Calculated properties

cubic Au<sub>4</sub>Bi<sub>3</sub>SbSr<sub>4</sub> in P-43m, #215
functional: DFT-HSE06
energy of mixing ΔE<sub>mix</sub> (reference states: SrAuBi and SrAuSb, both in space group F-43m): 1.379 meV atom⁻¹